formula; space group; method; remark; volume [Å³ per atom]
hexagonal BiGaInF; No. 186; vdW-DF-cx; doubtful: it relaxed to a cell whose proportions differ from the given one's by over 8%; 27.3